Simulation summary

wurtzite Al0.75Sc0.25N with O on 12.5% of the anion sites and compensating vacancies on 4.17% of the cation sites, stress-free, one quasi-random Al34Sc12N42O6 cell | hybrid DFT (HSE06) (remark: this method missed its lab check) | computed VBM–CBM gap (counting any defect levels): 4.2 eV
Cl2 adsorbed on Cl-terminated Ge(100)-(2×1) with one Cl per dimer atom, coverage 0.78 per nm², reacted: split into 2 × Cl (on Ge), 1 Cl-Cl bond opened | rev-vdW-DF2//r2SCAN+rVV10 (remark: not checked against measurements; other products may be lower) | E_ads for reactive adsorption from the gas phase (negative if exothermic): -1.52 eV
zinc blende GaN doped with 16.7% Lu on the cation sites, stress-free, one quasi-random Ga40Lu8N48 cell | r2SCAN+rVV10 (remark: not checked against measurements) | energy referenced to the wurtzite polymorph: 39.4 meV per formula unit
cubic W in #229, vacancy-assisted Co migration, on W's site, paired with a vacancy of W | PBEsol on r2SCAN geometries (remark: the same calculation in r2SCAN missed its lab check on differences between solutes) | activation energy for diffusion including vacancy formation, thermal equilibrium vacancies: 4.85 eV | activation energy of diffusion at a fixed vacancy concentration: 1.43 eV
isolated neutral Mg–Pb atom pair, lowest electronic state found, positive if the Pb end is positive | scalar-relativistic r2SCAN | electric dipole moment μ(r = 0.6 Å): 2.72 D | electric dipole moment μ(r = 0.7 Å): 2.21 D | electric dipole moment μ(r = 0.8 Å): 0.60 D | electric dipole moment μ(r = 0.9 Å): -0.78 D | electric dipole moment μ(r = 1 Å): -0.84 D | electric dipole moment μ(r = 1.1 Å): -0.79 D
*CCHCHCHCCC → *CCCHCHCCC + *H over Mo(110) | harmonic transition-state theory on r2SCAN+rVV10//rev-vdW-DF2 (remark: the same calculation in rev-vdW-DF2 missed its lab check on barriers; the barrier may be far too high, as the path may not begin at the reactant's lowest pose) | log10 kf(200 °C) in s⁻¹: 8.8 | log10 kf(300 °C) in s⁻¹: 9.5 | log10 kf(400 °C) in s⁻¹: 10.0 | log10 of the reverse rate constant in s⁻¹ at 300 °C, per site at unit coverages: 3.2
the aqueous equilibrium [Ni(OH)(H2O)5]⁺ ⇌ [Ni(OH)2(H2O)4] + H⁺ | ωB97M-V/C-PCM//B3LYP-D4 with no outer waters and a literature proton hydration energy (remark: the same calculation in ωB97M-V/SMD missed its lab check) | −log Ka at 25 °C: 13.3
Rh(111) (clean surface), C atom (bonded to 3 H and Si; C-Si 1.89 Å) of intact adsorbed SiMe3(NHSiMe3), coverage 1.01 per nm² | RPBE ΔSCF on r2SCAN+rVV10 geometries (remark: not checked against measurements; at best metastable, as a reacted form is lower) | core-level C 1s binding-energy shift (relative to C bonded to 3 H and Si in gaseous SiMe3(NHSiMe3), after adding the adsorbate-free surface's work function): -1.18 eV
gas-phase reaction Ru(CH2CHCHCH2)(PhEt) → Ru(CH2CHCHCH2) + PhEt, PhEt: ethylbenzene | optB88-vdW//PBE0-D3(BJ) (remark: not checked against measurements) | heat of reaction, ΔH, at 298 K: 294.8 kJ/mol
orthorhombic Ni2Si in #62, Si-on-Ni antisite (SiNi), site of multiplicity 4 and symmetry .m., lowest such form found | DFT (r2SCAN) | relaxation volume in a 144-site supercell: 2.9 Å3 | net atomic charge of antisite Si from Bader analysis: 0.33 e
Cl-terminated Si(001)-(2×1), band of the antisymmetric Si-Cl stretch of Cl bonded to Si (2 modes per cell) at the reacting site after the step SiCl2(g) + Cl* → SiCl3* (at a surface Ge atom next to Si), 2.4 nm² cell | rev-vdW-DF2 (remark: the product may have lower forms) | average length of the bonds undergoing the stretching vibration: 2.048 angstrom
amorphous InGaZnO_x (In/Ga/Zn molar ratio 3/2/1), In atom (bonded to 5 O at 2.04 to 2.23 Å), defect-free, quenched sample 2 | r2SCAN with semicore states (remark: such values missed their lab check, which had only other elements; a learned potential made the glass) | ¹¹⁵In NQCC (C_Q): -214 MHz